{"formula": "gas-phase dissociative ionization e⁻ + WO2(OEt)2 → WO(OEt)2⁺ + O + 2 e⁻", "xc": "r2SCAN-D4//ωB97X-D3(BJ)", "remark": "not checked against measurements", "minimum energy thermochemically required for the reaction at 0 K [eV]": 14.10}